Simulation summary

1. BaAuSn₃ (I4mm, No. 107), (001) biaxial strain, ε = -3%: r2SCAN meta-GGA density of states N(E) averaged over approximately E_F ± 0.2 eV 0.203 states/eV per atom, elastic strain energy 14.65 meV/atom, mean in-plane stress (negative in compression) -2.882 GPa
2. Nb6NiAg (Pm-3): r2SCAN meta-GGA density of states N(E) averaged over approximately E_F ± 0.2 eV 1.222 states/eV per atom, G_VRH 74.00 GPa, modulus of elasticity (Hill average) 195.4 GPa, single-crystal elastic constant C11 331.4 GPa, single-crystal elastic constant C12 106.0 GPa, single-crystal elastic constant C44 55.48 GPa
3. TiCu₂Pt (P4/mmm, No. 123), with the lattice vectors of TiRu₂Pt: r2SCAN-L density of states N(E) averaged over approximately E_F ± 0.2 eV 1.014 states/eV per atom, mean Fermi velocity ⟨v_F⟩ 2.876 10⁵ m/s, spin polarization P close to the Fermi level 21.99 %, maximum local spin moment 0.677 μB
4. BaPbBi2 (Cmcm): v2-sregTM density of states N(E) averaged over approximately E_F ± 0.2 eV 0.411 states/eV per atom
5. HfTiCu₃ (P4mm, No. 99): DFT (PBEsol) density of states N(E) averaged over approximately E_F ± 0.2 eV 0.510 states/eV per atom, spin polarization P close to the Fermi level 1.09 %, maximum local spin moment 0.244 μB
6. Hf₂Co₇ (C2/m, No. 12): DFT (PBEsol) density of states N(E) averaged over approximately E_F ± 0.2 eV 1.414 states/eV per atom, spin polarization P close to the Fermi level -55.09 %, maximum local spin moment 1.194 μB
7. Pd₈Cu (I4/mmm, No. 139): PBEsol+SOC density of states N(E) averaged over approximately E_F ± 0.2 eV 1.652 states/eV per atom
8. LiMgPdPb (F4̄3m, No. 216): r2SCAN meta-GGA density of states N(E) averaged over approximately E_F ± 0.2 eV 0.266 states/eV per atom, mean Fermi velocity ⟨v_F⟩ 9.915 10⁵ m/s, G_VRH 28.85 GPa, modulus of elasticity (Hill average) 75.98 GPa, single-crystal elastic constant C11 85.04 GPa, single-crystal elastic constant C12 61.06 GPa